{"formula": "tetragonal Cd5Au3Ti4", "sg": "P4/mmm", "xc": "r2SCAN+rVV10, from the Fermi surface", "⟨ħω_p⟩ [eV]": 4.12}
{"formula": "orthorhombic AuNi2Mg3H3", "sg": "Pmmm", "xc": "PBE", "enthalpy of formation [eV atom⁻¹]": -0.29}